Calculated properties

With HSE06 on r2SCAN geometries, we obtain for an O atom (bonded to 2 In, 1 Ga and 1 Zn; 2.53 Å from the defect) at an O vacancy holding one H (charge +1; as H on metal; the missing O was bonded to 3 In and 1 Ga; nearest metals Ga at 1.9 Å, In at 2.2 Å, In at 2.3 Å, In at 2.7 Å and Zn at 3.0 Å) in a-In–Ga–Zn–O with cation ratio In:Ga:Zn = 3:1:2 (remark: such values missed their lab check; a learned potential made the glass) a quadrupole coupling C_Q of ¹⁷O of 4.40 MHz.

Calculations on the reaction O-BCl2* + H2O2 → O-BCl(OOH)* + HCl (co-reactant's ligand exchange; following O-H* + BCl3 → O-BCl2* + HCl; the grafted B is bonded to one O of the surface) on (101) face of α-cristobalite (SiO2) bearing 4.9 single silanols (≡Si–OH) per square nanometre (calculated in a cell of 1.63 square nanometers) with transition-state theory on HSE06-D3(BJ)//r2SCAN+rVV10 with a ωB97M-V cluster correction (remark: r2SCAN+rVV10 missed its lab check on barriers) yield a log10 of the rate constant of crossing the barrier in s⁻¹ (from the adsorbed state, 300 °C) of 9.1 and a log10 of the rate constant of crossing the barrier in s⁻¹ (from the adsorbed state, 400 °C) of 9.6.

With a mean-field microkinetic model on rev-vdW-DF2 (worse than guessing on published processes), we obtain for thermal atomic layer deposition of iridium on the Ir(100) surface from Ir(EtCp)(chd) followed by O3 (doses: 10 Pa for 2 s then 100 Pa for 10 s, with 5 s purges, chd: 1,3-cyclohexadiene) (remark: this model missed its lab check; the model has no sink for the precursor's carbon, so any that stays limits growth; rests on which adsorbates are assumed to crowd each other; the precursor may go on decomposing, so the real window may end far lower; the film may be impure; by-products leave only because the model's crowding weakens their binding) a lowest temperature of the ALD window (scanned from 50 to 400 °C) of 100 °C.

Calculations on an O atom (bonded to 4 In at 2.12 to 2.38 Å) in amorphous indium gallium oxide with an atomic In:Ga ratio of 3:1 (pristine, quenched model 8) with LAK on r2SCAN geometries (remark: such values missed their lab check; a learned potential made the glass) yield a quadrupole coupling C_Q of ¹⁷O of -2.60 MHz.

Calculations on Pd on Zr's site in monoclinic ZrO2 in P21/c (charge +2, spin 1, about C1 symmetry, nucleus: Zr with 7 O at 2.03 to 2.33 Å, 2.33 Å from the atom with the most spin) with PBEsol on HSE06 geometries (remark: hardly checked against measurements for such a metal; a lower, rearranged state exists; the isotropic part is numerically unsure by about 3 MHz; the isotropic part lacks core polarization) yield an isotropic ⁹¹Zr hyperfine coupling a of 7.04 MHz.

With r2SCAN, we obtain for an O atom (bonded to 3 Ga; 2.37 Å from the defect) at an O vacancy holding two H (charge +2; as one H on metal and a hydroxyl; the missing O was bonded to 1 In, 1 Ga and 2 Zn; nearest metals Zn at 1.9 Å, Zn at 2.0 Å, Ga at 2.2 Å, In at 2.4 Å and Ga at 3.5 Å) in a-In–Ga–Zn–O with cation ratio In:Ga:Zn = 1:4:1 (remark: such values missed their lab check; a learned potential made the glass; the structure isn't a minimum in HSE06) a quadrupole coupling C_Q of ¹⁷O of 6.13 MHz and a field-gradient asymmetry η of 0.57.

Calculations on the Pd_Ti defect in TiSi2 in Cmcm, No. 63 (Δμ_i ≤ 0 and vacancy E_f ≥ 0 as the only bounds on the rich limits, no limits from other compounds) with PBEsol on r2SCAN geometries (remark: not checked against measurements) yield a solution energy (Ti-rich, Pd from bulk Pd) of 2.61 eV and a solution energy (Si-rich, Pd from bulk Pd) of 0.59 eV.

With r2SCAN, we obtain for HfB2 in P6/mmm (AlB2-type structure, in tension along [2-1-10], other stresses relaxed) a strain energy (at 1% tensile strain) of 1.8 meV/atom, a strain energy (at 2.5% tensile strain) of 10.7 meV/atom, a strain energy (at 5% tensile strain) of 40.6 meV/atom, a strain energy (at 7.5% tensile strain) of 86.7 meV/atom and a strain energy (at 10% tensile strain) of 145.8 meV/atom.

Calculations on a Ga atom (bonded to 3 N at 1.87 to 1.88 Å; 2.4 Å from the defect's centre; 3.3 Å into the Al0.25Ga0.75N from the interface at the Ga face (0001) of Al0.25Ga0.75N) at an N vacancy (charge +3; 4.0 Å into the Al0.25Ga0.75N from the interface at the Ga face (0001) of Al0.25Ga0.75N) in a stack of Al2O3-covered Al0.25Ga0.75N(0001) with PBEsol ΔSCF on HSE06 geometries (remark: atoms' shifts narrowly missed their lab check; one small model of the interface; the glass has partly ordered) yield a core-level Ga 2p binding-energy shift (relative to the same atom without the defect) of 1.74 eV, an initial-state part of the Ga 2p shift (relative to the same atom without the defect) of 2.01 eV and a final-state (screening) part of the Ga 2p shift (relative to the same atom without the defect) of -0.27 eV.

With r2SCAN, we obtain for an O atom (bonded to 2 In and 1 Ga; 2.73 Å from the defect) at two interstitial H from a split H2 (charge 0; as one H on metal and a hydroxyl; the metals nearest to either H are In at 1.8 Å, Ga at 2.3 Å, In at 2.7 Å, In at 2.7 Å and In at 2.8 Å) in amorphous indium gallium oxide with an atomic In:Ga ratio of 1:1 (remark: not checked against measurements; a learned potential made the glass; with the core hole its sign may differ) an initial-state O 1s binding-energy shift (relative to its element's mean in the defect-free film) of -0.13 eV and an initial-state O 1s binding-energy shift (relative to the same atom without the defect) of 0.03 eV.

Calculations on an O atom (neighbours Ga at 1.91 Å (which has 4 O), Zn at 2.00 Å (3 O), In at 2.13 Å (5 O); 2.35 Å from the defect) at an O vacancy with one H 3.7 Å away (charge -1; as H on metal; the missing O was bonded to 1 In, 1 Ga and 2 Zn; the metals nearest to the vacant site are Zn at 1.6 Å, In at 2.0 Å, In at 2.2 Å, Zn at 2.3 Å and Ga at 3.0 Å) in a-In–Ga–Zn–O with cation ratio In:Ga:Zn = 4:2:3 with LAK on r2SCAN geometries (remark: such values missed their lab check; a learned potential made the glass; it may ionize in a larger cell; metals trap two of the electrons, and in HSE06 such forms are almost never as stable as charge +1) yield a quadrupole coupling C_Q of ¹⁷O of 4.62 MHz and a field-gradient asymmetry η of 0.66.

With ωB97M(2) with measured sublimation enthalpies and rev-vdW-DF2's formation energy of the solid, we obtain for the reaction Ni(iPr-amd)2(g) + 2 SiH3CH3(g) → NiSi2(s) + 7 C2H2(g) + 4 HCN(g) + 14 H2(g) (iPr-amd: N,N'-diisopropylacetamidinate) (remark: the same calculation in ωB97M-V missed its lab check) a reaction enthalpy at 298 K of 23.79 eV.